Computed values

compound & symmetry & system & functional & result \\
\hline
Fe₃Al₂Ge & P-3m1 & - & LDA & density of states within about 0.2 eV of the Fermi level 0.905 states/eV per atom; spin polarisation near the Fermi level -47.29 %; largest spin moment on one atom 0.444 μB \\
ScNb₂B₆ & P6/mmm & - & vdW-DF3-opt1 & density of states within about 0.2 eV of the Fermi level 0.218 states/eV per atom \\
BaIrCuZn & R3m & - & PBEsol+SOC & density of states within about 0.2 eV of the Fermi level 0.493 states/eV per atom \\
VSi & P2₁3 & - & LAK & density of states within about 0.2 eV of the Fermi level 0.429 states/eV per atom \\
AuPd₂In & I4/mmm & - & PBEsol & density of states within about 0.2 eV of the Fermi level 0.266 states/eV per atom; shear modulus (Hill average) 46.68 GPa; Young's modulus (Hill average) 128.1 GPa; elastic constant C11 210.5 GPa; elastic constant C12 133.9 GPa; elastic constant C13 153.2 GPa \\
PdAuAgIn & I-4m2 & -3.6% biaxial (100) strain at constant perpendicular cell length & HISS & density of states within about 0.2 eV of the Fermi level 0.261 states/eV per atom; mean Fermi velocity 13.64 10⁵ m/s; energy relative to the unstrained cell 42.69 meV/atom; mean in-plane stress, positive in tension -12.34 GPa \\
MoRhAl & Imm2 & with the lattice vectors of MoRhCu & HSE06 & density of states within about 0.2 eV of the Fermi level 0.492 states/eV per atom; mean Fermi velocity 4.835 10⁵ m/s \\
V₂Sn & I4/mmm & +2% equibiaxial strain in (100) & rev-vdW-DF2 & density of states within about 0.2 eV of the Fermi level 0.659 states/eV per atom; mean Fermi velocity 3.281 10⁵ m/s; energy relative to the unstrained cell 8.662 meV/atom; mean in-plane stress, positive in tension 4.480 GPa \\
Ir5Al3 & Cmmm & on the lattice of Pt5Al3 & vdW-DF-cx & density of states within about 0.2 eV of the Fermi level 0.834 states/eV per atom \\
Zn₃In & I4/mmm & - & r2SCAN & density of states within about 0.2 eV of the Fermi level 0.283 states/eV per atom \\
Cu₂SnTe₃ & Imm2 & -1.6% equibiaxial strain in (001) & r2SCAN & density of states within about 0.2 eV of the Fermi level 0.091 states/eV per atom; energy relative to the unstrained cell 3.026 meV/atom; mean in-plane stress, positive in tension -1.077 GPa \\
Ti2RhC & P63/mmc & on the lattice of V2RhC & HSE06 & density of states within about 0.2 eV of the Fermi level 0.295 states/eV per atom \\
Ti₆In₂N & Fm-3m & - & PBEsol & density of states within about 0.2 eV of the Fermi level 1.469 states/eV per atom; elastic constant C11 136.3 GPa; elastic constant C12 141.3 GPa; elastic constant C44 79.67 GPa \\
LaNiAl₄Ge₂ & R-3m & - & PBEsol & density of states within about 0.2 eV of the Fermi level 0.234 states/eV per atom \\
Ca₂Hg₂SiGe & P-6m2 & - & HSE12+SOC & density of states within about 0.2 eV of the Fermi level 0.141 states/eV per atom \\
Zr₄AlC₂As & P-6m2 & with the lattice vectors of Zr₄SnC₂As & HSE03 & density of states within about 0.2 eV of the Fermi level 0.405 states/eV per atom \\